Simulation summary

* α-quartz germanium oxide in #152, Ca atom occupying a Ge lattice site (Ca(Ge)): hybrid DFT (HSE06) (remark: this charge state isn't settled) minimum Ca–O interatomic distance in charge state +4 2.20 Å, Ca dopant offset from the lattice site at q = +4 2.21 Å, minimum Ca–O interatomic distance in charge state +3 2.16 Å, Ca dopant offset from the lattice site at q = +3 2.04 Å, minimum Ca–O interatomic distance in charge state 0 2.09 Å, Ca dopant offset from the lattice site at q = 0 1.67 Å
* LiNbO3-type lithium metatantalate, Ca atom occupying a Ta lattice site (Ca(Ta)): DD-RSH-CAM (remark: this charge state isn't settled) minimum Ca–O interatomic distance in charge state -3 2.18 Å, Ca dopant offset from the lattice site at q = -3 0.02 Å